## zinc-blende CdO(110) slab, film thickness 7.2 Å
HSE06+D3(BJ) results
electron affinity: 4.8 eV

## RbO3Cl [R3m], (11-20) surface, 9.1 Å film
PBE results
computed VBM–CBM gap: 5.1 eV

## Al₅As₂Sb₃ [I-4m2, no. 119]
PBEsol results
cell volume per atom: 27 Å³/atom

## half-Heusler BiCoZr
HSE03 results
computed minimum vertical band gap: 2.227 eV

## TiHf₂C₃ [P-3m1, no. 164]
PBEsol results
near-Fermi-level density of states (DOS, window half-width ≈ 0.2 eV): 0.146 states/eV per atom
arithmetic mean of the Voigt and Reuss shear moduli: 183.5 GPa
Young's modulus (Voigt–Reuss–Hill average): 441.8 GPa
elastic constant C11: 488.1 GPa
elastic constant C12: 122.9 GPa
elastic constant C13: 135.5 GPa

## antifluorite Na2Se [Fm-3m], (110) surface, 4.8 Å film
PBEsol results
remark: doubtful: it includes the strain energy of another functional's geometry
surface energy: 0.3 J m-2

## alpha-Co(10-10) slab, film thickness 10.8 Å
PBEsol results
remark: doubtful: it includes the strain energy of another functional's geometry
surface energy: 3.3 J m-2
measured: Co (β (HCP), P63/mmc): mean surface energy 2.1 J/m²

## In [P6₃/mmc, no. 194]
PBE+D3 results
near-Fermi-level density of states (DOS, window half-width ≈ 0.2 eV): 0.482 states/eV per atom
Fermi-surface average of v_F: 12.89 10⁵ m/s

## PbSb₂O₆(11-20) slab [P-31m, no. 162], film thickness 5.4 Å
SevenNet-l3i5 (machine-learned potential) results
surface energy: 0.8 J m-2

## Sn₃SiS₈, freestanding sheet
HSE06@PBE results
electron affinity: 5.1 eV

## kesterite Cu2ZnSnSe4 [I-4]
LDA results
remark: doubtful: the k-points may have missed a band edge, or a crossing of bands
computed energy of the lowest unoccupied state relative to the highest occupied state: 0.029 eV

## Cd₂SeTe(11-20) slab [P3m1, no. 156], film thickness 6.8 Å
HSEsol results
computed minimum vertical band gap: 2.411 eV

## Al4Te2SeS, sheet
PBE+rVV10L results
remark: doubtful
electron affinity: 3.8 eV

## In₃Sb₃SeS₈ [Cm, no. 8]
PBE+D3(BJ) results
cell volume per atom: 23 Å³/atom

## TiSn3S7Se [Cm]
r²SCAN+D3(BJ) results
lattice constant a: 12.61 Å
lattice parameter b: 7.270 Å
c-axis lattice parameter: 5.940 Å
crystallographic density D_x: 4.313 g cm⁻³
average nearest-neighbour interatomic distance: 2.501 Å
β (conventional cell): 90.15 degrees

## AlGa₂In₂As₅ [R3m, no. 160], neutral antisite aluminum on the arsenic sublattice (AlAs) (next to 1 Al and 3 In), 40-site supercell
PBE results
average outward relaxation of the first-neighbor shell around the defect: 0.045 Å
maximum host-atom displacement Δr_max: 0.181 Å

## SrBa₃(110) slab [Fm-3m, no. 225], film thickness 10.3 Å
SevenNet-l3i5 (machine-learned potential) results
surface energy: 0.1 J m-2

## MoWN₂(11-20) slab [P3m1, no. 156], film thickness 8.7 Å
PBE results
near-Fermi-level density of states (DOS, window half-width ≈ 0.2 eV): 0.556 states/eV per atom

## AlIn₄As₂Sb₃(010) slab [Cm, no. 8], film thickness 6.7 Å
PBEsol results
surface energy: 0.5 J m-2

## Ag₃LiH₄F₈ [R-3m, no. 166]
SevenNet-l3i5 (machine-learned potential) results
ΔH_f: -1.6 eV atom⁻¹

## Si₅GeN₈ [Pm, no. 6], indium substituting for silicon (InSi) (site 1 of 5), 1/10 substitution
PBE results
remark: doubtful: the moment doesn't fit the electron count, so bands are partly filled on this k-mesh
computed largest gap near E_F: 3.353 eV
computed energy of the lowest unoccupied state relative to the highest occupied state: 0.000 eV

## IrRh5 [C2/m]
PBE results
cell volume per atom: 14 Å³/atom

## ZrSnTe [P4/nmm], (100) surface, 8.2 Å film
PBEsol results
remark: doubtful: it includes the strain energy of another functional's geometry
surface energy: 1.0 J m-2

## Hf₂SSe₃ [Pm, no. 6]
rev-vdW-DF2 results
cell volume per atom: 24 Å³/atom